AuAl2 in Fm-3m, free-standing 2.97 nm thick (110) film, 14 atomic layers, 300 K, current along [001] by RPBE on rescaled r²SCAN geometries (remark: not checked against measurements) => width-normalized ballistic conductance 23.8 G₀/nm, ballistic conductance per unit cross-sectional area 0.613 ×10¹⁵ S/m², ballistic G/A as a fraction of the bulk value 0.843, conductivity normalised by its bulk value at the same constant τ 0.612
wz-GaN:Be,Ge with 8.33% Be and 8.33% Ge as percentages of all cation sites, zero stress, single Ga40Be4Ge4N48 SQS, homogeneous polarization switching via the nonpolar h-BN-like phase by r²SCAN+rVV10 => mean anion travel with respect to the cation sublattice 1.258 angstrom, path-averaged effective charge of an anion -2.98 e
monoclinic HfO2, pair made of an Al atom occupying a Hf lattice site and a missing O atom (Al_Hf–v_O), on O bonded to 3 Hf at 2.08 Å on average, magnetization 0 μB per cell at charge +1 and 1 μB per cell at charge 0 by r2SCAN meta-GGA (remark: the host also self-traps holes; such energies were too low in their lab check) => vertical emission energy for radiative hole capture at charge state 0 2.34 eV, vertical optical ionization energy, hole to the valence band, initial charge state +1 4.55 eV
reaction Ni(iPr-amd)2* → Ni(CH3CH(CH3)NC(CH3)NC(CH3)CH3)(iPr-amd)* + H* on Al/Ni-terminated NiAl(110) precovered with 8.5 H per nm², 1.64 nm² cell, iPr-amd: N,N'-diisopropylacetamidinate by harmonic transition-state theory on optB88-vdW//rev-vdW-DF2 (remark: the same calculation in rev-vdW-DF2 missed its lab check on clean surfaces' barriers; the barrier may be far too high, as the path may not begin at the reactant's lowest pose; the surface itself rearranges; may be too fast, as any rise to the separated fragments isn't counted) => log10 of the forward rate constant in s⁻¹ at 200 °C 6.4, log10 of the forward rate constant in s⁻¹ at 300 °C 7.7, log10 of the forward rate constant in s⁻¹ at 400 °C 8.6